Simulation summary

| Crystal | Theory | Remark | Log10 of the forward rate constant in s⁻¹ (200 °C) | Log10 of the forward rate constant in s⁻¹ (300 °C) | Log10 of the forward rate constant in s⁻¹ (400 °C) | Log10 of the backward rate constant in s⁻¹ (300 °C, per site at unit coverages) |
|---|---|---|---|---|---|---|
| reaction Ti(N(CH3)2)2(NH2)(Cp)* → Ti(N(CH3)2)2(Cp)* + NH2* on N/Ti-terminated TiN(100) | harmonic transition-state theory on optB88-vdW//rev-vdW-DF2 | the same calculation in rev-vdW-DF2 missed its lab check on barriers | 2.2 | 4.0 | 5.3 | 3.4 |